We ran r2SCAN meta-GGA on Zn4Pt5Rh3 (space group P4/mmm) (remark: the crystal is unstable) and found that its energy to give off solid Zn is 0.97 eV per Zn atom.